Simulation summary

rev-vdW-DF2 run on low-cristobalite SiO₂(101) (single-silanol coverage: 4.9 nm⁻²), band of the Ru-C stretch of CH bonded to two C and Ru (one mode per cell) at the reacting site before the step O-Ru(C5H5)* + H2O + H2O → O-Ru(OH)* + CpH + H2O (earlier: RuCp2 binds at O-H and loses Cp as CpH), slab model with a cell area of 1.6 nm² (remark: not checked against measurements; less sure, as it couples to atoms that were held) finished: absolute IR intensity A per cell (E-field perpendicular to the surface) = 0.1 km/mol